First-principles data

| crystal | system | theory | remark | Bader charge on the kicked Si atom before the kick [e] | avg. Bader charge (bonded Si neighbors, pre-kick) [e] |
|---|---|---|---|---|---|
| F-modified H-Si(111) (originally one H on each top Si, 7.8 F/nm² in place of H) | recoil ejection of SiF from the surface, kick along the outward normal to the group SiF as a whole, which has 3 Si-Si bonds to the surface and whose Si lies 1.61 Å below the highest atom, 1.15 nm² cell at 0 K | DFT (r2SCAN) | Bader's method divides the host's own bonds unreliably | 0.78 | 0.06 |